DFT results

Calculations on Pd8CuCo in Cmmm with r²SCAN yield a d_max from Pd to its first coordination shell of 2.791 angstrom.
With r²SCAN, we obtain for AuIn4AlTe8 in P-42m a min. optical phonon freq. at Γ (imag. as negative) of 24.51 cm⁻¹, a direction-averaged lattice contribution to the thermal conductivity at room temperature of 0.692 W/m-K, a lattice thermal conductivity κ_⊥ (normal to c) at room temperature of 0.821 W/m-K and an isotropic average of the lattice thermal conductivity tensor at room temperature in the absence of isotopic disorder of 0.696 W/m-K.
With HSE, we obtain for Y2NBi in P4/nmm a mean density of states in a window of roughly ±0.2 eV centred on E_F of 0.048 states/eV per atom, a G_Hill of 26.51 GPa, a Young's modulus E in the Hill approximation of 71.33 GPa, a single-crystal elastic constant C11 of 121.6 GPa, a single-crystal elastic constant C12 of 115.5 GPa and a single-crystal elastic constant C13 of 24.16 GPa.
With r²SCAN, we obtain for CdZn4S3Te2 in R3m (-0.75% biaxial strain in the (11-20) plane) an E_strained − E_unstrained of 0.908 meV per atom and an average of the two in-plane principal stresses (tension taken as positive) of -0.805 GPa.
Calculations on MgZn3Se4 in P-43m with GGA-PBEsol yield a mean atomic volume of 23.2 Å³/atom.
Calculations on NiFe3Ti8 in P422 with r²SCAN yield a min. optical phonon freq. at Γ (imag. as negative) of 120.1 cm⁻¹.
With HSE, we obtain for Mn (elemental manganese) in R-3m a mean density of states in a window of roughly ±0.2 eV centred on E_F of 0.807 states/eV per atom and a mean Fermi velocity ⟨v_F⟩ of 3.654 10⁵ m/s.
Calculations on Al3Pt in R-3m with PET-OMat-S (machine-learned potential) yield a ΔE_f of -0.41 eV/atom.
Calculations on AuPrSi in P6_3mc with PBEsol+SOC yield a mean density of states in a window of roughly ±0.2 eV centred on E_F of 2.422 states/eV per atom, a highest spin magnetic moment among all atomic sites of 1.890 Bohr magnetons and a magnitude of the largest atomic orbital magnetic moment of 1.662 Bohr magnetons.
With GGA-PBEsol, we obtain for InAsO4 (indium orthoarsenate) in Cmcm a transverse elastic wave velocity in the polycrystal of 2.739 km/s and a Debye temperature from elastic constants of 384.3 K.
Calculations on Al2NiPt in Cm with r²SCAN yield a mean atomic volume of 13.4 Å³/atom.
Calculations on W4SeTe7 in Cm (-1.6% uniaxial strain along [001]) with r2SCAN+rVV10 yield a d_max from Te to its first coordination shell of 2.726 angstrom and a strain averaged over the two transverse directions of 0.317 %.
With r2SCAN+SOC, we obtain for In3NSb2 in P3m1 a mean density of states in a window of roughly ±0.2 eV centred on E_F of 0.192 states/eV per atom.
Calculations on Sr2BaSb2 in P-3m1 with HSE yield a min. optical phonon freq. at Γ (imag. as negative) of 63.93 cm⁻¹.
Calculations on ordered NbAs0.5P0.5 in Imm2 with HSE yield a mean atomic volume of 16.4 Å³/atom.
With LDA, we obtain for Al3Ti4 in P6/mmm a ΔE_f of -0.37 eV/atom.